First-principles data

| Formula | Space group | Case | Method | Remark | Result |
|---|---|---|---|---|---|
| B$_2$GaO$_4$S$_2$Sr | P-1 | - | HSE06 | - | average volume per atom 14 Å³ per atom |
| intermetallic NaSrCdBi | F-43m | - | LDA | without LO-TO splitting | highest optical phonon frequency at Γ 144 cm⁻¹ |
| wurtzite InN | - | +4.5% [1-100]/[0001] shear strain | PBEsol | - | mean nearest-neighbour distance 2.154 Å; shortest N nearest-neighbour distance 2.153 Å; longest N–X distance (X = first-shell neighbor) 2.167 Å |
| BaAu2Zn2 | I4/mmm | - | PET-OMAD-S (machine-learned potential) | - | Hill-averaged shear modulus G$_H$ 13.05 GPa; E$_{Hill}$ 36.72 GPa; elastic stiffness coefficient c$_{11}$ 91.84 GPa; elastic stiffness coefficient c$_{12}$ 38.24 GPa; elastic stiffness coefficient c$_{13}$ 63.78 GPa; elastic stiffness coefficient c$_{33}$ 78.51 GPa |